r2SCAN meta-GGA run on tetragonal Pt2Ni2CoRu3 in I4mm finished: density of states within about 0.2 eV of the Fermi energy = 0.984 states/eV per atom, spin polarization P close to the Fermi level = -20.48 %, highest spin magnetic moment among all atomic sites = 1.637 Bohr magnetons
HSE06 hybrid DFT run on monoclinic ordered Ba0.5Ca1.5SnSb2 in C2, at p = 1 GPa finished: density of states within about 0.2 eV of the Fermi energy = 0.264 states/eV per atom
DFT (PBEsol) run on tetragonal Pd2CuIn in P4/mmm finished: density of states within about 0.2 eV of the Fermi energy = 0.221 states/eV per atom, mean carrier speed at the Fermi energy = 6.492 10⁵ m/s, G_Hill = 63.65 GPa, Young's modulus (Voigt–Reuss–Hill average) = 168.9 GPa, C11 = 221.5 GPa, C12 = 126.4 GPa
DFT (PBEsol) run on LiTiPb2O6 in R3 finished: density of states within about 0.2 eV of the Fermi energy = 0.282 states/eV per atom
WC run on WMo2Ni2 in I4mm, -2.4% uniaxial strain along [001], other dimensions held finished: density of states within about 0.2 eV of the Fermi energy = 0.337 states/eV per atom
PBEsol+D3(BJ) run on cubic tellurium in Pm-3m, at p = 6 GPa finished: density of states within about 0.2 eV of the Fermi energy = 0.471 states/eV per atom, mean carrier speed at the Fermi energy = 17.52 10⁵ m/s
HSE06 hybrid DFT run on orthorhombic ordered Hf0.5Zr0.5Ni2Si2 in Cmmm finished: density of states within about 0.2 eV of the Fermi energy = 0.341 states/eV per atom
r2SCAN meta-GGA run on orthorhombic Sc2MnCuSi4 in Amm2, -2.4% biaxial strain parallel to (001) finished: density of states within about 0.2 eV of the Fermi energy = 0.503 states/eV per atom, strain energy = 18.75 meV atom⁻¹, mean in-plane stress (negative in compression) = -8.717 GPa